Simulation summary

orthorhombic AuPd4V (#47) was studied in r2SCAN+SOC, where its magnetocrystalline anisotropy coefficient equals 0.35 MJ/m³ and its magneto-crystalline anisotropy energy E_MCA equals 0.20 meV per magnetic atom. Within r2SCAN meta-GGA, monoclinic Au6ZrMg (#12) is found to have a DOS at EF with SOC of 0.33 per eV per atom.